cubic BiInRh [#216]
functional: HSE
electronic density of states near the Fermi level (within about 0.4 eV): 0.349 states/eV per atom

trigonal Al3Ag2 [#164]
functional: DFT-LDA
electronic density of states near the Fermi level (within about 0.4 eV): 0.329 states/eV per atom

trigonal MoTaSe2Te2 [#156], Va_Mo⁰ center (next to 6 Te), 36-atom simulation cell
functional: GGA-PBEsol
electronic density of states near the Fermi level (within about 0.4 eV): 0.649 states/eV per atom

Y8CN3 [R-3m], Hf substituting for Y (next to 3 N), 1 in 32
functional: r²SCAN
electronic density of states near the Fermi level (within about 0.4 eV): 0.680 states/eV per atom

SrCaRu2Ge2 [P4mm], neutral Ca-on-Sr antisite, 24-atom cell
functional: GGA-PBEsol
electronic density of states near the Fermi level (within about 0.4 eV): 0.457 states/eV per atom

hexagonal GaPd2Mg [#194], Al_Ga center, 1 out of 8
functional: r²SCAN
electronic density of states near the Fermi level (within about 0.4 eV): 0.378 states/eV per atom

LaPd2Al4Si [P4/nmm]
functional: WC
electronic density of states near the Fermi level (within about 0.4 eV): 0.361 states/eV per atom

tetragonal GaCu2AuTe4 [#121], Si_Ga center, 1 out of 4
functional: GGA-PBEsol
electronic density of states near the Fermi level (within about 0.4 eV): 0.493 states/eV per atom